Q: What does HSE06 hybrid DFT give for a neutral Cr-on-Mn antisite defect in Cr2MnSe4 (P-1) (28-atom cell)?
A: The calculated largest energy gap near the Fermi level is 0.594 eV, the calculated gap between the highest occupied and lowest unoccupied levels is 0.594 eV, the net spin magnetic moment per cell is 1 μ_B and the maximum local spin moment is 4.395 μ_B.

Task: estimate the r2SCAN meta-GGA result for a neutral Nb vacancy in NbZr2 (P4/nmm) (24-atom cell, Nb-rich).
Answer: formation energy E_f 2.1 eV

Q: What does r2SCAN meta-GGA give for a neutral Pt vacancy in a sheet of MnPt3O8 (36-atom cell) (remark: not the ground state)?
A: The ionization potential is 7.6 eV.

Q: What does vdW-DF-C09 give for a neutral Bi vacancy in Hf6SiBi2 (P31m) (27-atom cell, from the pure elements) (remark: doubtful: it includes the strain energy of another functional's geometry)?
A: The formation energy E_f is 3.3 eV.

Q: What does DFT (PBEsol) give for Fe13Co3 (P4/mmm)?
A: The formation energy per atom is 0.0 eV/atom.

Task: estimate the DFT (PBEsol) result for Y6Mg2C (C2/m).
Answer: volume per atom 27 Å3/atom

Task: estimate the DFT (PBEsol) result for In replacing Ga (10-fold site) in Ga3RuY (Pm-3m) (1 in 18).
Answer: energy of substitution 0.7 eV

Task: estimate the OFR2 result for a neutral In vacancy (site 1 of 3) in Al2In3N3As2 (Cm) (30-atom cell, from the pure elements) (remark: doubtful: it includes the strain energy of another functional's geometry).
Answer: formation energy E_f 2.0 eV

Task: estimate the DFT-LDA result for a neutral S vacancy (site 5 of 8) in Pt2SnZrS8 (P3m1) (36-atom cell, from the pure elements) (remark: doubtful: it includes the strain energy of another functional's geometry).
Answer: formation energy E_f 2.3 eV

Q: What does DFT-LDA give for a (11-20) slab of Al2CuNi3Hf2 (P3m1) (10.2 Å film)?
A: The near-Fermi-level density of states (DOS, window half-width ≈ 0.2 eV) is 0.727 states/eV per atom.

Task: estimate the HSE06 hybrid DFT result for Au replacing Al in wurtzite aluminum nitride (1 in 36).
Answer: calculated largest energy gap near the Fermi level 2.912 eV, calculated gap between the highest occupied and lowest unoccupied levels 0.000 eV, net spin magnetic moment per cell 2 μ_B and maximum local spin moment 0.548 μ_B
Experiment gives undoped AlN (wurtzite, P63mc) a band gap of 6.2 eV (300 K, direct).

Q: What does HSE06 hybrid DFT give for Ga replacing Pt (site 3 of 3) in AuPt5 (P4/mmm) (1 in 20)?
A: The near-Fermi-level density of states (DOS, window half-width ≈ 0.4 eV) is 0.831 states/eV per atom.

Task: estimate the r2SCAN meta-GGA result for Cl replacing Se in ZnCdSSe (Pmn21) (1 in 8).
Answer: energy of substitution 1.1 eV

Task: estimate the DFT (PBEsol) result for Ge replacing Al in Al2RhZr6 (P-62m) (1 in 6).
Answer: near-Fermi-level density of states (DOS, window half-width ≈ 0.4 eV) 0.983 states/eV per atom

Q: What does HSE06 hybrid DFT give for the (11-20) surface of RhPt3 (R-3m) (4.1 Å film)?
A: The E_vac − EF is 5.1 eV.

Q: What does DFT (PBEsol) give for Tl2PdBrCl5 (I4mm) (remark: doubtful: the cell and its end members may not have kept one structure)?
A: The enthalpy of mixing ΔH_mix from the Fm-3m end members PdTl2Cl6 and PdTl2Br6 is 1.447 meV/atom.

Task: estimate the r²SCAN+SOC result for the (110) surface of AuCu2 (I4/mmm) (4.3 Å film).
Answer: E_vac − EF 5.0 eV

Task: estimate the r2SCAN meta-GGA result for Ga replacing Si (site 9 of 10) in Sn3GeSi10 (Cm) (1 in 50).
Answer: near-Fermi-level density of states (DOS, window half-width ≈ 0.4 eV) 0.056 states/eV per atom

Task: estimate the SCAN+rVV10 result for H replacing O in pyrite-type iridium oxide (12.5% H).
Answer: near-Fermi-level density of states (DOS, window half-width ≈ 0.4 eV) 0.465 states/eV per atom

Task: estimate the DFT (PBEsol) result for a (110) slab of Pd5RuGeSi2 (Amm2) (3.5 Å film).
Answer: near-Fermi-level density of states (DOS, window half-width ≈ 0.2 eV) 0.495 states/eV per atom

Q: What does SOGGA give for a (110) slab of Al3CuCo2 (P4/mmm) (10.0 Å film)?
A: The E_vac − EF is 4.8 eV.

Task: estimate the DFT-LDA result for Zn substituting for Ga in In3GaBi4 (P-43m) (1 in 4).
Answer: near-Fermi-level density of states (DOS, window half-width ≈ 0.4 eV) 0.452 states/eV per atom

Q: What does PET-OMat-S (machine-learned potential) give for a neutral Zr-on-In antisite defect in InZr4C2S (P-6m2) (32-atom cell, from the pure elements)?
A: The formation energy E_f is 1.3 eV.

Task: estimate the r²SCAN+SOC result for a (100) slab of tetragonal molybdenum monoboride (6.2 Å film).
Answer: near-Fermi-level density of states (DOS, window half-width ≈ 0.2 eV) 0.612 states/eV per atom